Simulation summary

GGA-PBEsol gives a neutral As vacancy in In3As2Sb (I-4m2) (30-atom cell, from the pure elements) (remark: doubtful) a formation energy of 2.39 eV. GGA-PBE gives a neutral Va_Si center (6-fold site) in SnSi3O8 (Immm) (36-atom simulation cell, with respect to the elemental phases) a formation energy of 13.01 eV. GGA-PBE predicts that a neutral Va_In center in InCu3O2 (R-3m) (24-atom simulation cell, with respect to the elemental phases) has a formation energy of 0.59 eV. PET-OMat-S (machine-learned potential) gives a neutral Va_Ni center (next to 2 Co, 2 Fe and 8 Ni) in FeCoNi6 (P4/mmm) (32-atom simulation cell, with respect to the elemental phases) a formation energy of 1.69 eV. AM05 gives a neutral Al_Ga center (site 3 of 4) in Ga4AlAs5 (R3m) (40-atom simulation cell, with respect to the elemental phases) (remark: doubtful: it includes the strain energy of another functional's geometry) a formation energy of -0.12 eV. TPSS predicts that a neutral Mg_Hf center in MgHfB4 (Pmmm) (24-atom simulation cell, with respect to the elemental phases) (remark: doubtful: it includes the strain energy of another functional's geometry) has a formation energy of 2.59 eV. GGA-PBE predicts that a neutral Va_O center (site 1 of 4) in Ba2LaCu2TlO7 (Pmm2) (26-atom simulation cell, with respect to the elemental phases) (remark: doubtful: it includes the strain energy of another functional's geometry) has a formation energy of 2.62 eV. PBE+D3(BJ) gives a neutral Nb vacancy in 1T-NbS2 (P-3m1) (under +1% of biaxial strain in the (0001) plane, 27-atom cell, Nb-rich) a formation energy of 4.35 eV. PET-MAD-S 1.6 (machine-learned potential) gives a neutral Ca_Bi center in CaAg4Bi2 (R-3m) (28-atom simulation cell, with respect to the elemental phases) a formation energy of 0.61 eV. GGA-PBEsol predicts that a neutral S vacancy (6-fold site) in Nb3S4 (P63/m) (28-atom cell, Nb-rich) (remark: doubtful: it includes the strain energy of another functional's geometry) has a formation energy of 1.32 eV. LDA predicts that a neutral Va_O center (2-fold site) in Ag2O3 (Fdd2) (30-atom supercell, Ag-rich conditions) (remark: doubtful: it includes the strain energy of another functional's geometry) has a formation energy of 0.54 eV. GGA-PBE gives a neutral Cl vacancy in TlCl (Fm-3m) (32-atom cell, Cl-rich) a formation energy of 3.13 eV. WC gives a neutral Ru_Nb center in NbRu2Al (P4/mmm) (32-atom simulation cell, with respect to the elemental phases) (remark: doubtful: it includes the strain energy of another functional's geometry) a formation energy of 1.50 eV. GGA-PBE predicts that a neutral Va_Cd center in CdZn3S4 (P3m1) (32-atom simulation cell, with respect to the elemental phases) (remark: doubtful: it includes the strain energy of another functional's geometry) has a formation energy of 2.98 eV. GGA-PBEsol predicts that a neutral Va_Al center (site 2 of 2) in InGaAlAs3 (P1) (24-atom simulation cell, with respect to the elemental phases) (remark: doubtful) has a formation energy of 3.30 eV. PBE+D3(BJ) predicts that a neutral Va_S center (next to 3 Ta) in TaMoS4 (P-6m2) (24-atom simulation cell, with respect to the elemental phases) has a formation energy of 3.15 eV. GGA-PBEsol predicts that a neutral Va_O center in CdO (Imm2) (biaxially strained by -1% in the (110) plane, supercell of 32 atoms, oxygen-rich) has a formation energy of 2.29 eV. PET-OMat-S (machine-learned potential) gives a neutral Zn vacancy (site 4 of 6) in Zn3SeTe2 (P3m1) (36-atom cell, from the pure elements) a formation energy of 1.92 eV. r²SCAN predicts that a neutral C_i center in Si3C (P3m1) (36-atom supercell, Si-rich conditions) (remark: doubtful: it includes the strain energy of another functional's geometry) has a formation energy of 1.54 eV. r²SCAN gives a neutral Nb_Ta center in TaNb2N3 (P-6m2) (24-atom simulation cell, with respect to the elemental phases) a formation energy of 0.00 eV. MACE-MPA-0 (machine-learned potential) predicts that a neutral Va_Al center (site 5 of 5) in Ti2NbAl5 (Pmm2) (biaxial ε_∥ = -3% on (100) ≡ {100}_tet, 32 atoms/cell, μ_i from the pure elements) has a formation energy of 2.05 eV. PET-MAD-S 1.6 (machine-learned potential) gives a neutral In-on-Sb antisite (site 5 of 6) in In2Al5AsSb6 (P1) (28-atom cell, from the pure elements) a formation energy of 2.18 eV. rev-vdW-DF2 gives a neutral Va_Ge center (next to 3 Ge and 1 Si) in Ge3Si (P-1) (32-atom supercell, Si-rich conditions) (remark: doubtful: it includes the strain energy of another functional's geometry) a formation energy of 2.26 eV. LDA gives a neutral Ti_Zr center in ZrTiGe2O8 (Immm) (48-atom simulation cell, with respect to the elemental phases) (remark: doubtful: it includes the strain energy of another functional's geometry) a formation energy of 0.91 eV. WC gives a neutral Cu_i center in tetragonal WO3 (P4/nmm) (32-atom supercell, O-rich conditions) (remark: doubtful: it includes the strain energy of another functional's geometry) a formation energy of 1.26 eV. AM05 gives a neutral Va_Hf center (site 1 of 2) in Hf3ZrO8 (I-42m) (24-atom simulation cell, with respect to the elemental phases) (remark: doubtful: it includes the strain energy of another functional's geometry) a formation energy of 16.93 eV. GGA-PBE gives a neutral Va_N center in GaAlNP (Pmm2) (32-atom simulation cell, with respect to the elemental phases) a formation energy of 2.36 eV. r²SCAN gives a neutral Ge-on-Si antisite (site 1 of 2) in Si2CGe (Pmc21) (32-atom cell, from the pure elements) (remark: doubtful: it includes the strain energy of another functional's geometry) a formation energy of 0.64 eV. PW91 gives a neutral Li interstitial in rutile GeO2 (P42/mnm) (24-atom cell, O-rich) (remark: doubtful: it includes the strain energy of another functional's geometry) a formation energy of 0.75 eV. r²SCAN gives a neutral S-on-Se antisite in Cd3ZnS3Se (Ima2) (32-atom cell, from the pure elements) (remark: doubtful: it includes the strain energy of another functional's geometry) a formation energy of -0.27 eV. PET-OMAD-S (machine-learned potential) predicts that a neutral Y_Au center in YAu4Ag (F-43m) (24-atom simulation cell, with respect to the elemental phases) has a formation energy of -0.31 eV. PBE+D3 predicts that a neutral As_In center in InAs (32-atom supercell, As-rich conditions) has a formation energy of 1.00 eV.